## YIrPO [No. 129]
r2SCAN results
density of states at the Fermi level: 0.22 per eV per atom

## Li2CaAt4 [No. 12]
r²SCAN+rVV10 results
electron DOS effective mass: 0.42 m_e
effective conduction band density of states (300 K): 6.7e+18 cm⁻³
ΔE to next CB: 0.22 eV
effective mass of holes: 1.3 m_e
hole DOS mass mdh: 1.5 m_e
effective DOS Nv (T = 300 K): 4.8e+19 cm⁻³

## CoFePaO6 [P42nm]
r²SCAN+U results
E_above_hull: 171 meV per atom
theoretical density: 7.09 g/cc
SOC-corrected formation energy: -2.195 eV/atom

## Mg3Zn2In [No. 123]
r2SCAN results
electric field gradient Vzz at Zn: 0.41 ×10²¹ V/m²
electric field gradient asymmetry η at the zinc nucleus: 0.00
magnitude of CQ(Zn): 1.20 MHz
frequency of the uppermost Zn NQR line: 0.361 MHz
electric field gradient Vzz at In: -1.59 ×10²¹ V/m²
electric field gradient asymmetry η at the indium nucleus: 0.00